First-principles data

PW91 gives a (110) slab of Fe [Fm-3m] (8.4 Å film) (remark: doubtful) a surface energy of 3.44 J/m2. Experimentally, Fe (phase not stated) has a mean surface energy of 2 J/m² (at elevated temperature).
r²SCAN predicts that the (010) surface of CuSe2 [Pnnm] (9.2 Å film) (remark: doubtful: it includes the strain energy of another functional's geometry) has a surface energy of 0.18 J/m2.